* Mg2PtBi in P4/mmm, tetragonal: r2SCAN meta-GGA real dielectric function ε_1(633 nm) -20, absorptive part ε_2 of the complex permittivity for 633 nm light 13
* CaCu2BS4 in I-42m, tetragonal: r2SCAN meta-GGA real dielectric function ε_1(633 nm) 3.9, absorptive part ε_2 of the complex permittivity for 633 nm light 1.6
* FeCoGaGe in F-43m, cubic: r2SCAN meta-GGA real dielectric function ε_1(633 nm) -2.7, absorptive part ε_2 of the complex permittivity for 633 nm light 22
* Y4GaS3 in I4/mmm: r2SCAN meta-GGA real dielectric function ε_1(633 nm) 0.03, absorptive part ε_2 of the complex permittivity for 633 nm light 11
* EuIr2Si2 in I4/mmm, tetragonal: r2SCAN meta-GGA real dielectric function ε_1(633 nm) 1.7, absorptive part ε_2 of the complex permittivity for 633 nm light 14
* MgB in R-3m, rhombohedral: r2SCAN meta-GGA real dielectric function ε_1(633 nm) -12, absorptive part ε_2 of the complex permittivity for 633 nm light 7.4
* Mg2TiRh4Ge in P4/mmm, tetragonal: r2SCAN meta-GGA real dielectric function ε_1(633 nm) 8.1, absorptive part ε_2 of the complex permittivity for 633 nm light 21
* Tb2CoGa8 in P4/mmm, tetragonal: r2SCAN meta-GGA real dielectric function ε_1(633 nm) -4.6, absorptive part ε_2 of the complex permittivity for 633 nm light 32
* BaAu4 in I4/mmm, tetragonal: r2SCAN meta-GGA real dielectric function ε_1(633 nm) -6.1, absorptive part ε_2 of the complex permittivity for 633 nm light 11
* Y3Mg4Cu2 in C2/m, monoclinic: r2SCAN meta-GGA real dielectric function ε_1(633 nm) -8.1, absorptive part ε_2 of the complex permittivity for 633 nm light 16
* BaTaP in P4/nmm, tetragonal: r²SCAN+rVV10 real dielectric function ε_1(633 nm) 5.4, absorptive part ε_2 of the complex permittivity for 633 nm light 7.5
* Mg5ZnGa in P4/mmm: r2SCAN meta-GGA real dielectric function ε_1(633 nm) -27, absorptive part ε_2 of the complex permittivity for 633 nm light 19
* Mn2VAl in P4/mmm, tetragonal: r2SCAN meta-GGA real dielectric function ε_1(633 nm) 4.9, absorptive part ε_2 of the complex permittivity for 633 nm light 20
* SmPtGa in Pnma, orthorhombic: r2SCAN meta-GGA real dielectric function ε_1(633 nm) -3.8, absorptive part ε_2 of the complex permittivity for 633 nm light 13
* PaPt5 in F-43m, cubic: r2SCAN meta-GGA real dielectric function ε_1(633 nm) -4.5, absorptive part ε_2 of the complex permittivity for 633 nm light 40
* Sc3TiNb3N8 in R-3m, rhombohedral: r2SCAN meta-GGA real dielectric function ε_1(633 nm) 4.3, absorptive part ε_2 of the complex permittivity for 633 nm light 8.0